Simulation summary

Crystal	System	Method	Highest occupied level of the slab relative to the vacuum level before the reaction [eV]	Lowest unoccupied orbital energy of the unreacted slab on the vacuum scale [eV]	Position of the slab's highest filled level on the vacuum scale following the reaction and release of any volatile product [eV]	Slab LUMO energy relative to vacuum after the reaction step (any gaseous product removed) [eV]
α-cristobalite SiO2(101) with 4.9 single silanols per nm²	reaction O-SiH2(NEt2)* + O → O-SiH2(NEtCHMe)* + OH (hydrogen abstraction by a radical; following O-H* + SiH2(NEt2)2 → O-SiH2(NEt2)* + HNEt2; the grafted Si is bonded to one O of the surface), 1.63 nm² cell	r²SCAN+rVV10	-6.23	-1.05	-3.84	-1.88